harmonic transition-state theory on optB88-vdW//rev-vdW-DF2 predicts that *MoO2I2 → *MoO2I + *I on NH*-precovered Mo(321), 12.6 NH* nm⁻² (simulation cell of 1.11 nm² in the surface plane) (remark: the same calculation in rev-vdW-DF2 missed its lab check on clean surfaces' barriers; may be too fast, as any rise to the separated fragments isn't counted) has a decadic logarithm of the reactive sticking coefficient at 300 °C in the absence of blocking by the layer of 0.0.